TiPtTe4 (space group P2/m)
functional: LDA
ΔEf: -0.41 eV/atom